DFT results

* CoCu3Al8 (C2), +1% biaxial strain in the (001) plane: PBE DOS near E_F (about ±0.4 eV) 0.398 states/eV per atom
* VTaN2 (#174), +0.75% uniaxial strain along [1-100]: LAK (remark: doubtful) DOS near E_F (about ±0.4 eV) 0.245 states/eV per atom
* TlCu2LaBa2O7 (#25): r2SCAN (remark: doubtful) DOS near E_F (about ±0.4 eV) 0.132 states/eV per atom
* Os2LiNa2O6 (#148): PBE DOS near E_F (about ±0.4 eV) 0.454 states/eV per atom, spin polarisation in the vicinity of the Fermi level 13.09 %, largest local magnetic moment (spin contribution) 0.212 μB
* NbSi5C6 (#156): WC DOS near E_F (about ±0.4 eV) 0.175 states/eV per atom
* Zn2Ti (#227), started as Fd-3m: PBEsol DOS near E_F (about ±0.4 eV) 0.741 states/eV per atom, spin polarisation in the vicinity of the Fermi level -13.81 %, largest local magnetic moment (spin contribution) 0.770 μB, structural energy difference relative to the P63/mmc form -17.41 meV atom⁻¹
* Co6YGe6 (#191): PBEsol DOS near E_F (about ±0.4 eV) 0.720 states/eV per atom
* NbW3SSe7 (#156): LDA DOS near E_F (about ±0.4 eV) 0.216 states/eV per atom
* Re2SSe3 (P-3m1): PBE DOS near E_F (about ±0.4 eV) 0.671 states/eV per atom
* YbC6 (#194): r2SCAN DOS near E_F (about ±0.4 eV) 0.305 states/eV per atom
* Mo3TaS8 (#44), -1% uniaxial strain along [010]: r2SCAN+rVV10 DOS near E_F (about ±0.4 eV) 0.215 states/eV per atom
* MoFeB (Fmmm): LDA DOS near E_F (about ±0.4 eV) 0.822 states/eV per atom, largest local magnetic moment (spin contribution) 1.472 μB
* FeCuOS (#6): BLYP DOS near E_F (about ±0.4 eV) 0.493 states/eV per atom, largest local magnetic moment (spin contribution) 3.333 μB
* V5MoN6 (P-6m2): PBEsol DOS near E_F (about ±0.4 eV) 0.254 states/eV per atom
* TaTiZrN3 (#164), P-3m1 order with 33% unlike pairs: PBE DOS near E_F (about ±0.4 eV) 0.398 states/eV per atom
* Sn2Cu3Ag3 (#6): r2SCAN+D3(BJ) DOS near E_F (about ±0.4 eV) 0.250 states/eV per atom
* TaZrHf2Se8 (#10), +0.5% uniaxial strain along [010]: r2SCAN+D3(BJ) (remark: doubtful) DOS near E_F (about ±0.4 eV) 0.243 states/eV per atom
* SnMnCaO4 (#74): PBE (remark: doubtful) DOS near E_F (about ±0.4 eV) 0.086 states/eV per atom, spin polarisation in the vicinity of the Fermi level 60.06 %
* VZr3N4 (#221), +1% biaxial strain in the (001) plane: RPBE DOS near E_F (about ±0.4 eV) 0.258 states/eV per atom, largest local magnetic moment (spin contribution) 1.978 μB
* Cu3SSe2 (#129): r2SCAN DOS near E_F (about ±0.4 eV) 0.733 states/eV per atom
* HfVTi2O8 (Cmm2), +1% biaxial strain in the (100) plane, other dimensions held: optB86b-vdW (remark: doubtful: the average over energy may be far from the value at the Fermi level itself, and can even change the other way) DOS near E_F (about ±0.4 eV) 0.279 states/eV per atom
* ScB5P6 (#189), at 2 GPa: PBE+D3(BJ) DOS near E_F (about ±0.4 eV) 0.145 states/eV per atom
* CrW2O9 (#164): PBE (remark: doubtful) DOS near E_F (about ±0.4 eV) 0.398 states/eV per atom
* Al2Ti3V3C4 (#156): PBEsol DOS near E_F (about ±0.4 eV) 0.444 states/eV per atom
* VNbTa4N6 (#174), at 5 GPa: LAK DOS near E_F (about ±0.4 eV) 0.143 states/eV per atom
* ZrW3O8 (P1): PBE DOS near E_F (about ±0.4 eV) 0.408 states/eV per atom
* Sn8Cu3Au5 (#164): PBE DOS near E_F (about ±0.4 eV) 0.348 states/eV per atom
* monoclinic Nb6C5: PBE DOS near E_F (about ±0.4 eV) 0.345 states/eV per atom
* Nb3Ta3Ti2C4 (#156): optB88-vdW (remark: doubtful) DOS near E_F (about ±0.4 eV) 0.578 states/eV per atom
* Ta2W2Se5Te3 (P3m1), +3% biaxial strain in the (0001) plane: LDA (remark: doubtful: the average over energy may be far from the value at the Fermi level itself, and can even change the other way) DOS near E_F (about ±0.4 eV) 0.370 states/eV per atom
* Si7C4Ge3 (Imm2), -2.4% biaxial strain in the (001) plane: PBEsol DOS near E_F (about ±0.4 eV) 0.172 states/eV per atom, mean in-plane stress σ_∥ (positive = tensile) -5.537 GPa
* CrGa2O4 (Fd-3m): revPBE (remark: not the ground state; doubtful) DOS near E_F (about ±0.4 eV) 0.481 states/eV per atom